DFT results

According to PBEsol, the Ba-Rh-Zn compound BaRhZn2 in R3m has an average DOS within approximately ±0.2 eV of the Fermi level of 0.510 states/eV per atom, a mean magnitude of the group velocity on the Fermi surface of 4.115 10⁵ m/s, a Voigt–Reuss–Hill shear modulus of 19.56 GPa, an E_VRH of 52.62 GPa, an elastic stiffness coefficient c11 of 111.8 GPa and an elastic stiffness coefficient c12 of 62.36 GPa.
At the rev-vdW-DF2 level, HfTi3Zr4N2 (hafnium titanium zirconium nitride) in Fmmm shows an average DOS within approximately ±0.2 eV of the Fermi level of 0.964 states/eV per atom.
According to LDA, ZrIn3 in I4/mmm (+1.2% biaxial strain in the (001) plane) has an average DOS within approximately ±0.2 eV of the Fermi level of 0.372 states/eV per atom, a mean magnitude of the group velocity on the Fermi surface of 6.015 10⁵ m/s, a strain energy E_s of 3.457 meV atom⁻¹ and an average in-plane stress (tensile positive) of 2.405 GPa.
According to r2SCAN, NbRh3 in Pm-3m has an average DOS within approximately ±0.2 eV of the Fermi level of 0.526 states/eV per atom and a mean magnitude of the group velocity on the Fermi surface of 5.552 10⁵ m/s.
According to HSE06, In4BP4Sb in R3m (at 3 GPa) (remark: doubtful) has an average DOS within approximately ±0.2 eV of the Fermi level of 0.067 states/eV per atom.
According to r2SCAN+rVV10, Mg2CdPd3Zn2 in Immm has an average DOS within approximately ±0.2 eV of the Fermi level of 0.266 states/eV per atom.
At the rVV10 level, Hf2TiSe4Te2 in C2/m shows an average DOS within approximately ±0.2 eV of the Fermi level of 0.297 states/eV per atom, a Voigt–Reuss–Hill shear modulus of 19.20 GPa, an E_VRH of 47.79 GPa and a Poisson's ratio (Voigt–Reuss–Hill average) of 0.244.
According to LDA, the Cd-Ga compound CdGa3 in P4/mmm (at the lattice parameters of MgGa3) has an average DOS within approximately ±0.2 eV of the Fermi level of 0.329 states/eV per atom and a mean magnitude of the group velocity on the Fermi surface of 14.31 10⁵ m/s.
At the AM05 level, the Co-Ni-Cu-Al compound CoNiCuAl2 in P3m1 shows an average DOS within approximately ±0.2 eV of the Fermi level of 0.569 states/eV per atom.
At the r2SCAN+SOC level, Ir2Si (iridium silicide) in I4/mmm (at the lattice parameters of Pt2Si) shows an average DOS within approximately ±0.2 eV of the Fermi level of 0.815 states/eV per atom.
At the OFR2 level, Y3O (yttrium oxide) in R-3c shows an average DOS within approximately ±0.2 eV of the Fermi level of 1.050 states/eV per atom.
At the PBEsol level, the Ba-Mg-Cu compound BaMgCu in P4/nmm (at the lattice parameters of BaMgAu) shows an average DOS within approximately ±0.2 eV of the Fermi level of 0.799 states/eV per atom.